Calculated properties

LiLuF4 in I4/mcm by r²SCAN -> modulus of elasticity in shear 35 GPa, elastic modulus 92 GPa
ScMgIr2 in Fm-3m by r²SCAN -> modulus of elasticity in shear 79.3 GPa, elastic modulus 206 GPa
distorted antiperovskite Ca3AsN by r²SCAN -> modulus of elasticity in shear 50 GPa, elastic modulus 119 GPa
SrPdF4 in I4/mcm by r²SCAN -> modulus of elasticity in shear 24 GPa, elastic modulus 65 GPa
Mg2Ni3Si Laves phase by r²SCAN -> modulus of elasticity in shear 82.9 GPa, elastic modulus 208 GPa
HfTiO4 in P21/c by r²SCAN -> modulus of elasticity in shear 75 GPa, elastic modulus 197 GPa
Pa5AlSb3 in P6_3/mcm by r2SCAN+rVV10 -> modulus of elasticity in shear 66 GPa, elastic modulus 165 GPa
holmium oxide (Ho2O3) in P-3m1 by r²SCAN -> modulus of elasticity in shear 55 GPa, elastic modulus 148 GPa [observed: Ho2O3 (Ia-3): Young's modulus 175 GPa; Ho2O3 (Mn2O3 type, Ia-3): shear modulus 65.64 GPa (polycrystal, 298 K, resonance)]